Simulation summary

- rhombohedral germanium(II) telluride, under biaxial strain of -2.4% in the (0001) plane: DFT-PBEsol lattice strain Δd/d_0 of the (0001) planes 2.317 %
- Ge₅SiN₈ (R-3m, no. 166), under biaxial strain of -0.8% in the (0001) plane: DFT-PBEsol lattice strain Δd/d_0 of the (0001) planes 0.241 %
- ScSbSe₂Te (R3m, no. 160), under biaxial strain of +1.6% in the (0001) plane: PBE+D3(BJ) lattice strain Δd/d_0 of the (0001) planes -1.086 %
- Li2NbBiO6 (R3), +3% biaxial strain in the (0001) plane: DFT-PBEsol lattice strain Δd/d_0 of the (0001) planes -0.926 %